r²SCAN+rVV10 gives a C atom (bonded to 3 H and C; one of 3 alike) of intact adsorbed NEt3 on a-HfO2 functionalized with OH at 6.7 groups/nm² (θ = 0.84 nm⁻²) (remark: one small patch, and a learned potential made the glass) a C–H bond length of 1.09 Å, a bond distance R(C–C) of 1.52 Å and a z coordinate relative to the highest non-hydrogen atom of the slab without adsorbate of 0.4 Å.

r²SCAN ΔSCF on r²SCAN+rVV10 geometries predicts that an N atom (bonded to H and 2 Si, and to Zr of the surface; donating an H bond to O) of intact adsorbed SiMe3(NHSiMe3) on surface-hydroxylated m-ZrO2(-111) (4.5 OH_br/nm²) (θ = 0.75 nm⁻²) (remark: not checked against measurements; a bond of the surface opens) has a core-level N 1s binding-energy shift (relative to N bonded to H and 2 Si in gaseous SiMe3(NHSiMe3)) of -0.38 eV, an initial-state part of the N 1s shift (relative to N bonded to H and 2 Si in gaseous SiMe3(NHSiMe3)) of 1.06 eV and a final-state (screening) part of the N 1s shift (relative to N bonded to H and 2 Si in gaseous SiMe3(NHSiMe3)) of -1.44 eV.

HSE06-D3(BJ)//r²SCAN+rVV10 predicts that the etch step (*O)HfF3 + HCl(g) → *OH + HfClF3(g) (HCl breaking the last Hf-O back bond; once the site has reacted with 2 HF; Hf in place of the reacting Si atom; the site also has a dative bond to *OH) on α-cristobalite SiO2(101) at a single-silanol coverage of 4.9 groups/nm² (1.63 nm² supercell) (remark: the reference surface relaxed to a lower form) has a computed HOMO–LUMO gap of the thin slab before the step, including surface states of 7.76 eV, a slab HOMO energy vs. vacuum before the reaction step of -9.44 eV, a vacuum-referenced lowest unoccupied eigenvalue of the slab prior to the step of -1.68 eV, a computed Eg (thin slab with surface states, after the step, any gaseous product desorbed) of 7.64 eV, a highest occupied eigenvalue of the reacted slab, referenced to the vacuum level, with no gas-phase products present of -9.08 eV and a position of the slab's lowest empty electronic level after the step and loss of any gaseous product (vacuum level set to zero) of -1.44 eV.

transition-state theory on optB88-vdW//r²SCAN+rVV10 gives the reaction C7H5O* + H2O → benzaldehyde + OH* at a full inhibitor layer of benzaldehyde (bound by benzaldehyde → C7H5O* + ½ H2; 2.0 per nm²) on clean (110) surface of tungsten (1.48 nm² surface unit cell, gas-phase pressure of 10 Pa) (remark: r2SCAN+rVV10 missed its lab check on layers' densities and losses; includes a rearrangement of the surface) an Arrhenius activation energy Ea with the adsorbed state as initial state, T = 250 °C of 0.26 eV and a log10 of the surface reaction rate constant relative to the adsorbed state, k in s⁻¹, T = 250 °C of 10.3.

ωB97X-D3(BJ) predicts that gaseous SrO (name: strontium monoxide) has a zero-point vibrational energy of 0.044 eV and an ωe of 707 cm-1.

rev-vdW-DF2 gives the reaction cyclo[CH2CH2CH2CHCHCH]* → chd* + H* on Si-terminated tetragonal MoSi2(112) (chd: 1,3-cyclohexadiene) (remark: this method missed its lab check; the barrier may be too low, as DFT didn't follow the whole path) an Ea from the adsorbed reactant of 0.91 eV.

r²SCAN+rVV10//rev-vdW-DF2 predicts that *CHCHCHCHCHO → *CCHCHCHCHO + *H over Ni(111) (remark: not checked against measurements) has a reaction energy for separately adsorbed reactants and products of 0.07 eV.

HSE06-D3(BJ)//r²SCAN+rVV10 gives gaseous GaFCl2 (remark: only r2SCAN+rVV10 has a lab check's verdict) an E_dim per dimer (negative = bound) of -1.59 eV.

B2GP-PLYP-D3(BJ)//ωB97X-D3(BJ) predicts that gaseous V(NMe2)2 (name: bis(dimethylamido)vanadium) (remark: not checked against measurements; spin-contaminated) has a vertical ionization energy of 6.39 eV and an adiabatic ionisation potential (AIP) of 5.88 eV.

r2SCAN meta-GGA gives an O atom (bonded to 2 In and 2 Zn; 3.80 Å from the defect) at interstitial H (charge +1; as a hydroxyl; nearest metals Ga at 2.6 Å, In at 2.6 Å, Zn at 2.6 Å, Zn at 2.9 Å and Ga at 3.2 Å) in amorphous InGaZnO4 (remark: not checked against measurements; a learned potential made the glass; includes a lasting rearrangement of the glass; without the cell's charged background, about 0.2 eV higher per unit of positive charge; with the core hole its sign may differ) an initial-state O 1s core-level shift (CLS) from the mean O binding energy in the defect-free film of -0.33 eV and a change in the atom's initial-state O 1s binding energy on introducing the defect of -0.23 eV.

r²SCAN+rVV10 predicts that the reaction AsH2C(CH3)3(g) → AsHC(CH3)3* + H* (dissociative adsorption) at two bonded surface atoms (bare Si and bare Si) on H-covered Si(110) surface, apart from the reacting sites (surface cell area 1.25 nm²) (remark: not checked against measurements) has an adsorption energy before reaction (negative if bound) of -1.25 eV, a reaction energy relative to the separated reactants of -2.33 eV and a reaction energy relative to the separated reactants, product at the best site found of -2.71 eV.

r2SCAN meta-GGA predicts that a S monovacancy in 2H-molybdenum(IV) sulfide (polytype 2H, measured unit-cell dimensions, charge q = 0) (remark: such values missed their lab check, which had only other elements) has a mean initial-state Mo 3d binding energy shift of 3 atoms at 2.4 Å from the defect centre, relative to the pristine crystal of -0.03 eV, a mean initial-state S 2p binding energy shift of 6 atoms at 3.1 Å from the defect centre, relative to the pristine crystal of 0.01 eV, an initial-state S 2p BE shift vs. pristine bulk (one atom, 3.2 Å from defect center) of -0.10 eV, a mean initial-state S 2p binding energy shift of 3 atoms at 3.6 Å from the defect centre, relative to the pristine crystal of -0.01 eV, a mean initial-state Mo 3d binding energy shift of 2 atoms at 3.9 Å from the defect centre, relative to the pristine crystal of 0.02 eV and an initial-state Mo 3d BE shift vs. pristine bulk (one atom, 4.0 Å from defect center) of 0.02 eV.